Computed values

rhombohedral LiNbO$_3$ (No. 161), Ru interstitial, using elemental reference phases for the atomic chemical potentials by rev-vdW-DF2 with HSE06 band edges (remark: a lower state may be missing; an unsure finite-size correction; the guest may have taken a host atom's site; not checked against measurements) => midgap formation energy 0.76 eV, energetically most favorable charge state, Fermi level halfway between VBM and CBM 4 e
amorphous In-Ga oxide (In:Ga = 1:1), In atom (bonded to 6 O; 3.76 Å from the defect) at an O vacancy holding two H (charge +2; as one H on metal and a hydroxyl; the missing O was bonded to 1 In and 2 Ga; nearest metals In at 2.0 Å, Ga at 2.2 Å, Ga at 2.2 Å, Ga at 3.2 Å and In at 3.3 Å) by r2SCAN (remark: such values missed their lab check, which had only other elements; a learned potential made the glass; the structure isn't a minimum in HSE06; the sign means little, as η is near 1) => C_Q (e²qQ/h) of ¹¹⁵In 216 MHz, asymmetry parameter η of the electric field gradient tensor 0.91